First-principles data

crystal; case; functional; remark; result
gas-phase ligand exchange Ru(acac)2(CO)2 + Al(CH3)3 → Ru(acac)(CH3)(CO)2 + Al(acac)(CH3)2; acac: acetylacetonate; PBE0-D3(BJ)//ωB97X-D3(BJ) (ωB97X-V for some structures); not checked against measurements; activation enthalpy ΔH‡ at 298 K for the singlet pathway from isolated reactants 18.4 kJ/mol
the gas-phase protolysis MoOCl2F2 + HF → MoOClF3 + HCl; -; r²SCAN-D4//ωB97X-D3(BJ); the same calculation in ωB97M-V missed its lab check on activation energies; activation enthalpy ΔH‡ at 298 K for the singlet pathway from isolated reactants 8.6 kJ/mol
protonolysis reaction NiCl2(g) + PH3(g) → Ni(PH2)Cl(g) + HCl(g); -; PBE0-D3(BJ)//ωB97X-D3(BJ); "the same calculation in ωB97M-V missed its lab check on activation energies; the saddle lies below the separated products"; 298 K activation enthalpy for the triplet channel measured from the separated-reactant asymptote 56.3 kJ/mol
gas-phase formation of Mo(CH2CHCH2)3(CH3) and Al(CH2CHCH2)(CH3)2 from Mo(CH2CHCH2)4 and Al(CH3)3 via ligand exchange; -; PBE0-D3(BJ)//ωB97X-D3(BJ); "not checked against measurements; part of the path wasn't followed, so the barrier may be higher"; activation enthalpy ΔH‡ at 298 K for the singlet pathway from isolated reactants 69.8 kJ/mol
protonolysis reaction Si(OCH3)2(OH)2(g) + H2O(g) → Si(OCH3)(OH)3(g) + CH3OH(g); -; PW6B95-D3(BJ)//ωB97X-D3(BJ); the same calculation in ωB97M-V missed its lab check on activation energies; activation enthalpy ΔH‡ at 298 K for the singlet pathway from isolated reactants 75.1 kJ/mol
the gas-phase ligand exchange GaH(C2H5)2 + SiH4 → GaH2(C2H5) + SiH3CH2CH3; -; PW6B95-D3(BJ)//ωB97X-D3(BJ); not checked against measurements; activation enthalpy ΔH‡ at 298 K for the singlet pathway from isolated reactants 98.6 kJ/mol
protonolysis reaction SnCl4(g) + CH3CH2OH(g) → Sn(CH3CH2O)Cl3(g) + HCl(g); -; PBE0-D3(BJ)//ωB97X-D3(BJ); "the same calculation in ωB97M-V missed its lab check on activation energies; the saddle lies below the separated products"; activation enthalpy ΔH‡ at 298 K for the singlet pathway from isolated reactants 36.2 kJ/mol
the gas-phase abstraction Si(CH3)4 + O → Si(CH2)(CH3)3 + OH; -; ωB97M-V//ωB97X-D3(BJ); this method missed its lab check on activation energies; 298 K activation enthalpy for the triplet channel measured from the separated-reactant asymptote 15.9 kJ/mol
gas-phase ligand exchange SiH(CH3)3 + Si(CH3)3(N(CH3)2) → SiH(CH3)2(N(CH3)2) + Si(CH3)4; -; r²SCAN-D4//ωB97X-D3(BJ); not checked against measurements; activation enthalpy ΔH‡ at 298 K for the singlet pathway from isolated reactants 228.4 kJ/mol
protonolysis reaction Si(CH3)3(NH2)(g) + NH3(g) → Si(CH3)2(NH2)2(g) + CH4(g); -; PW6B95-D3(BJ)//ωB97X-D3(BJ); the same calculation in ωB97M-V missed its lab check on activation energies; activation enthalpy ΔH‡ at 298 K for the singlet pathway from isolated reactants 190.3 kJ/mol
protonolysis reaction Rh(NH2)F5(g) + NH3(g) → Rh(NH2)2F4(g) + HF(g); -; r²SCAN-D4//ωB97X-D3(BJ); "the same calculation in ωB97M-V missed its lab check on activation energies; spin-contaminated"; 298 K activation enthalpy along the spin-quartet route from the free reactants 19.0 kJ/mol
protonolysis reaction Si(CH3)2(OH)2(g) + H2O(g) → Si(CH3)(OH)3(g) + CH4(g); -; CCSD(T)//ωB97X-D3(BJ); the same calculation in ωB97M-V missed its lab check on activation energies; activation enthalpy ΔH‡ at 298 K for the singlet pathway from isolated reactants 171.9 kJ/mol
the gas-phase protolysis Pt(CH3)CpCl2 + HCl → PtCpCl3 + CH4; -; r²SCAN-D4//ωB97X-D3(BJ); the same calculation in ωB97M-V missed its lab check on activation energies; activation enthalpy ΔH‡ at 298 K for the singlet pathway from isolated reactants 140.5 kJ/mol
gas-phase oxidative addition IrCp + NH3 → IrH(NH2)Cp; -; r²SCAN-D4//ωB97X-D3(BJ); "the same calculation in ωB97M-V missed its lab check on activation energies; strong spin-orbit coupling is left out"; activation enthalpy ΔH‡ at 298 K for the singlet pathway from isolated reactants -91.0 kJ/mol
gas-phase reaction MoCp2 + B(OH)(OSiH3)2 → MoH(OB(OSiH3)2)Cp2; "second reactant: a molecular model of boron's hydroxyl; surface modeled: silica"; PBE0-D3(BJ)//ωB97X-D3(BJ); not checked against measurements; 298 K activation enthalpy for the triplet channel measured from the separated-reactant asymptote 88.7 kJ/mol
gas-phase protolysis Pt(CH3)CpF2 + HF → PtCpF3 + CH4; -; r²SCAN-D4//ωB97X-D3(BJ); the same calculation in ωB97M-V missed its lab check on activation energies; activation enthalpy ΔH‡ at 298 K for the singlet pathway from isolated reactants 187.3 kJ/mol